Computed values

When In2Cu9Ge (space group I4/mmm) (I4/mmm atomic arrangement with 67% mixed pairs) is calculated with r2SCAN+SOC (remark: doubtful: it includes the strain energy of another functional's geometry), the energy relative to the P4/mmm order is 11.08 meV/atom.
We ran r2SCAN on SnCaS2 (space group Imma) and found that its energy relative to the P4/mmm order is 23.33 meV/atom.
When ordered Zn3Ga0.5Al0.5 (space group Amm2) is calculated with r2SCAN (remark: doubtful: it includes the strain energy of another functional's geometry), the energy relative to the P4/mmm order is -0.692 meV/atom.
We ran PET-OMat-S (machine-learned potential) on Pd9MnTa2 (space group I4/mmm) (I4/mmm atomic arrangement with 56% mixed pairs) and found that its energy relative to the P4/mmm order is -12.86 meV/atom.